First-principles data

Within r2SCAN meta-GGA, Ta2Ga (space group P42/mnm) is found to have a density ρ of 14.29 g/cm^3, a formation energy ΔE_cp relative to the most competing phases of 32 meV atom⁻¹, a cohesive energy per atom of 6.53 eV/atom and a density of states at the Fermi energy of 0.47 per eV per atom. Within r2SCAN meta-GGA, Nb36ZnGa17C18 (space group P-6m2) is found to have a density ρ of 7.68 g/cm^3, a formation energy ΔE_cp relative to the most competing phases of 2 meV atom⁻¹, a cohesive energy per atom of 6.41 eV/atom and a density of states at the Fermi energy of 0.44 per eV per atom. Within r2SCAN+U, perovskite TbVO3 (space group Pnma) is found to have an E_f(V_O) at the surface of 5.68 eV. Within r2SCAN meta-GGA, interstitial O in Ti4Al3 (space group P6/mmm) is found to have an E_bind (single O interstitial) of 4.00 eV, a volume occupied by a single inserted O atom of 11.4 Å³ and a difference in total cell magnetic moment (with minus without one interstitial O atom) of 0.35 μ_B.